{"compound": "adsorbate-free Co(0001)", "system": "surface Co atom (bonded to 9 Co, and to O of the adsorbate; 0.1 Å above the adsorbate-free surface's top heavy atom) beside intact adsorbed H2O2, coverage 1.19 per nm²", "method": "RPBE ΔSCF on r2SCAN+rVV10 geometries", "remark": "its calibration, in a metal, may not carry over; at best metastable, as a reacted form is lower; about the mean of a spin-split line", "core-level Co 2p3/2 binding energy (from the Fermi level, calibrated to one measured line) [eV]": 778.18}
{"compound": "adsorbate-free Ir(111)", "system": "Co atom (bonded to 6 C, and to 3 Ir of the surface) of intact adsorbed CoCp2, coverage 0.98 per nm²", "method": "RPBE ΔSCF on r2SCAN+rVV10 geometries", "remark": "its lab check passed, but had no case like this; partly dissociated, with a bond stretched by over 18%; may be in another magnetic state; its calibration, in a metal, may not carry over; less sure for a transition metal in a compound", "core-level Co 2p3/2 binding energy (from the Fermi level, calibrated to one measured line) [eV]": 778.27}
{"compound": "CoSi2(111) (bare, Si-Co-Si termination)", "system": "surface Co atom (bonded to 7 Si, and to Al of the adsorbate; 0.6 Å below the adsorbate-free surface's top heavy atom) beside intact adsorbed AlMeCl2, coverage 0.91 per nm²", "method": "r2SCAN ΔSCF on r2SCAN+rVV10 geometries", "remark": "its lab check passed, but had no case like this; its calibration, in a metal, may not carry over; at best metastable, as a reacted form is lower", "core-level Co 2p3/2 binding energy (from the Fermi level, calibrated to one measured line) [eV]": 778.70}